Computed values

r2SCAN predicts that LiMg2Ga in No. 225 has a magnetic moment of 0.00 μB per atom.

r2SCAN gives FeCoSi2 in No. 4 a magnetic moment of 0.26 μB per atom.

r2SCAN+rVV10 predicts that yttrium oxytelluride in No. 139 has a magnetic moment of 0.00 μB per atom.

r2SCAN gives Y2Os2I in No. 187 a magnetic moment of 0.00 μB per atom.